First-principles data

harmonic transition-state theory on optB88-vdW//rev-vdW-DF2 predicts that the reaction Mo(CH3NCH2)(N(CH3)2)3* → Mo(N(CH3)2)3* + CH3NCH2* on Mo(110) (remark: the same calculation in rev-vdW-DF2 missed its lab check on barriers) has a log10 k_fwd (s⁻¹) at 200 °C of 9.5, a log10 k_fwd (s⁻¹) at 300 °C of 10.2, a log10 k_fwd (s⁻¹) at 400 °C of 10.7 and a log10 of the reverse rate constant in s⁻¹ at 300 °C, per site at unit coverages of -0.9.

harmonic transition-state theory on optB88-vdW//rev-vdW-DF2 predicts that the reaction Ru(acac)2(CO)2* → Ru(acac)2(CO)* + CO* on Ru(0001) precovered with 7.5 H per nm² (1.59 nm² cell, acac: acetylacetonate) (remark: the same calculation in rev-vdW-DF2 missed its lab check on clean surfaces' barriers; may be too fast, as any rise to the separated fragments isn't counted) has a log10 k_fwd (s⁻¹) at 200 °C of 11.1, a log10 k_fwd (s⁻¹) at 300 °C of 11.4 and a log10 k_fwd (s⁻¹) at 400 °C of 11.7.